Computed values

r2SCAN+U gives Sr6YCrB6O18 (R-3) (at 300 K) a median MFP of heat-carrying phonons of 24 nm, a median v_g (heat carriers) of 3.0 km/s and a thermal-conductivity-weighted median phonon lifetime of 6.0 ps.
r2SCAN meta-GGA predicts that cubic Ti2C (at 300 K) has a median MFP of heat-carrying phonons of 160 nm, a median v_g (heat carriers) of 4.5 km/s and a thermal-conductivity-weighted median phonon lifetime of 35 ps.
r2SCAN meta-GGA gives Al2Mg2BaN4 (Cm) (at 300 K) a median MFP of heat-carrying phonons of 87 nm, a median v_g (heat carriers) of 3.7 km/s and a thermal-conductivity-weighted median phonon lifetime of 23 ps.
r2SCAN+U predicts that WZrO4 (I41/amd) (at 600 K) has a median MFP of heat-carrying phonons of 9.7 nm, a median v_g (heat carriers) of 4.1 km/s and a thermal-conductivity-weighted median phonon lifetime of 3.0 ps.
r2SCAN meta-GGA predicts that Hf3Ni3As4 (I-43d) (at 300 K) has a median MFP of heat-carrying phonons of 54 nm, a median v_g (heat carriers) of 2.3 km/s and a thermal-conductivity-weighted median phonon lifetime of 23 ps.
r2SCAN+rVV10 predicts that AuPS2 (Pm) (at 600 K) has a median MFP of heat-carrying phonons of 11 nm, a median v_g (heat carriers) of 3.2 km/s and a thermal-conductivity-weighted median phonon lifetime of 2.8 ps.
r2SCAN+U gives Lu2CoS2O14Te2 (P-1) (at 300 K) a median MFP of heat-carrying phonons of 35 nm, a median v_g (heat carriers) of 2.2 km/s and a thermal-conductivity-weighted median phonon lifetime of 12 ps.
r2SCAN meta-GGA predicts that PdCaP2O7 (Imma) (at 300 K) has a median MFP of heat-carrying phonons of 15 nm, a median v_g (heat carriers) of 2.6 km/s and a thermal-conductivity-weighted median phonon lifetime of 5.7 ps.
r2SCAN+rVV10 gives SnIn2ZnSb4 (I-42m) (at 600 K) a median MFP of heat-carrying phonons of 94 nm, a median v_g (heat carriers) of 1.9 km/s and a thermal-conductivity-weighted median phonon lifetime of 45 ps.
r2SCAN+U predicts that NiBi2O6 (P42/mnm) (at 600 K) has a median MFP of heat-carrying phonons of 23 nm, a median v_g (heat carriers) of 2.7 km/s and a thermal-conductivity-weighted median phonon lifetime of 7.5 ps.
r2SCAN meta-GGA predicts that gamma-AlNaO2 (at 600 K) has a median MFP of heat-carrying phonons of 11 nm, a median v_g (heat carriers) of 3.7 km/s and a thermal-conductivity-weighted median phonon lifetime of 2.0 ps.
r2SCAN+U predicts that CrYGeO5 (Pbam) (at 600 K) has a median MFP of heat-carrying phonons of 21 nm, a median v_g (heat carriers) of 3.7 km/s and a thermal-conductivity-weighted median phonon lifetime of 4.8 ps.
r2SCAN meta-GGA predicts that Pd4TiZr2Sb4 (I-42m) (at 600 K) has a median MFP of heat-carrying phonons of 49 nm, a median v_g (heat carriers) of 2.3 km/s and a thermal-conductivity-weighted median phonon lifetime of 17 ps.
r2SCAN+rVV10 gives CsP7 (Pbcm) (at 600 K) a median MFP of heat-carrying phonons of 2.6 nm, a median v_g (heat carriers) of 1.4 km/s and a thermal-conductivity-weighted median phonon lifetime of 1.9 ps.
r2SCAN meta-GGA predicts that AgCuSe2O8 (P-1) (at 300 K) has a median MFP of heat-carrying phonons of 15 nm, a median v_g (heat carriers) of 2.3 km/s and a thermal-conductivity-weighted median phonon lifetime of 6.5 ps.
r2SCAN meta-GGA gives Sr2NCl (R-3m) (at 300 K) a median MFP of heat-carrying phonons of 14 nm, a median v_g (heat carriers) of 2.4 km/s and a thermal-conductivity-weighted median phonon lifetime of 6.0 ps.
r2SCAN+U predicts that MnNiZnF6 (P-31c) (at 300 K) has a median MFP of heat-carrying phonons of 27 nm, a median v_g (heat carriers) of 2.6 km/s and a thermal-conductivity-weighted median phonon lifetime of 8.8 ps.
r2SCAN meta-GGA gives Lu4Zr3O12 (P1) (at 300 K) a median MFP of heat-carrying phonons of 43 nm, a median v_g (heat carriers) of 3.2 km/s and a thermal-conductivity-weighted median phonon lifetime of 12 ps.
r2SCAN meta-GGA predicts that Nb3Se4 (P63/m) (at 600 K) has a median MFP of heat-carrying phonons of 18 nm, a median v_g (heat carriers) of 2.2 km/s and a thermal-conductivity-weighted median phonon lifetime of 7.6 ps.
r2SCAN meta-GGA gives AgGeSbO5 (C2/c) (at 600 K) a median MFP of heat-carrying phonons of 2.3 nm, a median v_g (heat carriers) of 2.0 km/s and a thermal-conductivity-weighted median phonon lifetime of 1.1 ps.
r2SCAN+U gives FeBiBa2O6 (Fm-3m) (at 300 K) a median MFP of heat-carrying phonons of 15 nm, a median v_g (heat carriers) of 3.0 km/s and a thermal-conductivity-weighted median phonon lifetime of 6.3 ps.
r2SCAN meta-GGA predicts that CdBeSe2 (Cm) (at 300 K) has a median MFP of heat-carrying phonons of 120 nm, a median v_g (heat carriers) of 2.1 km/s and a thermal-conductivity-weighted median phonon lifetime of 54 ps.
r2SCAN meta-GGA predicts that MgP2O6 (C2/c) (at 600 K) has a median MFP of heat-carrying phonons of 2.9 nm, a median v_g (heat carriers) of 2.7 km/s and a thermal-conductivity-weighted median phonon lifetime of 1.2 ps.
r2SCAN meta-GGA gives Pd2La2O7 (Fd-3m) (at 300 K) a median MFP of heat-carrying phonons of 91 nm, a median v_g (heat carriers) of 3.0 km/s and a thermal-conductivity-weighted median phonon lifetime of 18 ps.
r2SCAN meta-GGA gives TiGe2O6 (C2/c) (at 300 K) a median MFP of heat-carrying phonons of 6.4 nm, a median v_g (heat carriers) of 2.8 km/s and a thermal-conductivity-weighted median phonon lifetime of 2.8 ps.
r2SCAN meta-GGA gives RbLaF4 (Pnma) (at 300 K) a median MFP of heat-carrying phonons of 15 nm, a median v_g (heat carriers) of 2.1 km/s and a thermal-conductivity-weighted median phonon lifetime of 6.4 ps.
r2SCAN+U gives SrVO3 (P-1) (at 300 K) a median MFP of heat-carrying phonons of 8.3 nm, a median v_g (heat carriers) of 2.6 km/s and a thermal-conductivity-weighted median phonon lifetime of 3.0 ps.
r2SCAN meta-GGA gives PtF4 (Fdd2) (at 300 K) a median MFP of heat-carrying phonons of 27 nm, a median v_g (heat carriers) of 1.7 km/s and a thermal-conductivity-weighted median phonon lifetime of 14 ps.
r2SCAN meta-GGA gives IrSnCuS4 (Imma) (at 600 K) a median MFP of heat-carrying phonons of 40 nm, a median v_g (heat carriers) of 2.6 km/s and a thermal-conductivity-weighted median phonon lifetime of 15 ps.
r2SCAN+U predicts that InFeTeO6 (P42nm) (at 300 K) has a median MFP of heat-carrying phonons of 70 nm, a median v_g (heat carriers) of 3.5 km/s and a thermal-conductivity-weighted median phonon lifetime of 17 ps.
r2SCAN+U predicts that Co2(AsO4)Cl (P21/m) (at 300 K) has a median MFP of heat-carrying phonons of 38 nm, a median v_g (heat carriers) of 2.7 km/s and a thermal-conductivity-weighted median phonon lifetime of 10 ps.
r2SCAN+rVV10 gives Ga2InAs3 (Cc) (at 600 K) a median MFP of heat-carrying phonons of 110 nm, a median v_g (heat carriers) of 2.5 km/s and a thermal-conductivity-weighted median phonon lifetime of 48 ps.